We ran PBEsol on the (110) surface of VMnFeGa (space group No. 216) (4.0 Å thick) (remark: doubtful) and found that its average DOS within approximately ±0.2 eV of the Fermi level is 0.814 states/eV per atom, its degree of spin polarisation around EF is -47.40 % and its maximum site-projected spin moment is 2.360 μB.
We ran HSE06 on the (010) surface of ZrTiSi4 (space group No. 2) (10.0 Å thick) and found that its average DOS within approximately ±0.2 eV of the Fermi level is 0.321 states/eV per atom.
When the (110) surface of Ir3PtAl4 (space group No. 123) (6.2 Å thick) is calculated with HISS, the average DOS within approximately ±0.2 eV of the Fermi level is 0.414 states/eV per atom.
We ran r2SCAN+SOC on the (0001) surface of Nb4V2Mo3 (space group No. 164) (16.3 Å thick) and found that its average DOS within approximately ±0.2 eV of the Fermi level is 0.893 states/eV per atom.